DFT results

HISS predicts that ZrMoN₂ in P6̄m2 has an average DOS within approximately ±0.4 eV of the Fermi level of 0.274 states/eV per atom.
HISS predicts that ZrRh₅Al₄ in P4/mmm has an average DOS within approximately ±0.2 eV of the Fermi level of 0.167 states/eV per atom.
EV93 gives the (010) surface of HgZn3SSe3 in Cm (8.0 Å film) an ionization energy of 5.37 eV.
MVS gives a TiMo₂Ga₂(1 0 0) slab in P4/mbm (thickness t = 16.7 Å) an average DOS within approximately ±0.2 eV of the Fermi level of 0.586 states/eV per atom.
HSE predicts that a (100) slab of YZnGa₃ (roughly 8 angstroms thick) (remark: doubtful) has an average DOS within approximately ±0.2 eV of the Fermi level of 0.237 states/eV per atom.
GGA-PBEsol predicts that Mn₂Au₃ in Fmmm has a cell length a of 4.689 angstrom, a b of 4.690 angstrom and a unit-cell parameter c of 14.38 angstrom.
HSE12 gives Na substituting for Al in θ-Al2Cu in I4/mcm (6.25% Na) an average DOS within approximately ±0.4 eV of the Fermi level of 0.277 states/eV per atom.
SCAN gives P substituting for C (site 2 of 4) in SnSi5C6 in R3 (1 in 24) (remark: doubtful: it includes the strain energy of another functional's geometry) a substitution energy E_sub of 2.48 eV.
HSE12s+SOC predicts that an Y₂SnTe₄(0 0 1) slab in C2/m (thickness t = 13.5 Å) (remark: doubtful: it includes the strain energy of another functional's geometry) has a γ_surf of 0.87 J/m^2.
r²SCAN+SOC predicts that the (010) surface of BaMg5Pt2 in Immm (4.1 Å film) has a calculated band-gap energy of 0.00 eV.
vdW-DF3-opt2 predicts that SrCaZnAs2 in Cmc21 has a calculated largest energy gap near the Fermi level of 0.640 eV and a calculated HOMO-LUMO gap of 0.640 eV.
HSE gives Pd_Ag (next to 8 Ag and 4 Al) in Ag₃Al in C2/c (site fraction 1/24) (remark: doubtful: it includes the strain energy of another functional's geometry) a substitution energy E_sub of -1.17 eV.
rVV10 predicts that a sheet of CuZnBi in Cmcm (1 layer) has an average DOS within approximately ±0.2 eV of the Fermi level of 0.265 states/eV per atom.
r²SCAN gives AuBi2Sb in R-3m an average DOS within approximately ±0.4 eV of the Fermi level of 0.446 states/eV per atom.
PBE0 predicts that Sn substituting for Ge in GeSi7 in P-4m2 (1 in 4) (remark: doubtful: the k-mesh, or the interpolation on it, may be too coarse) has a calculated largest energy gap near the Fermi level of 1.726 eV and a calculated HOMO-LUMO gap of 1.726 eV.
HSEsol predicts that neutral Va_Zn in ordered Mg₂.₅Zn₀.₅Ga₂ in P4/mmm (40 atoms/cell) has an average DOS within approximately ±0.4 eV of the Fermi level of 0.317 states/eV per atom.